First-principles data

* As$_2$Ni$_2$Sr in I4/mmm: DFT-r2SCAN average Bader charge of Sr 1.42 e, average Bader charge of Ni 0.00 e, average Bader charge of As -0.71 e
* Cu$_4$Ni$_3$Y$_2$ in Fmmm: DFT-r2SCAN (remark: elastically unstable) volumetric mass density 7.77 g/cc